| Crystal | Symmetry | Case | Functional | Remark | E_surf [J m⁻²] |
|---|---|---|---|---|---|
| rhombohedral InBAs2 | No. 160 | (11-20)-oriented surface, 5.7 Å thick layer | DFT-LDA | doubtful: it includes the strain energy of another functional's geometry | 0.35 |
| NaAlO2 | Pna21 | (010) surface, 3.5 Å film | GGA-PBE | - | 1.34 |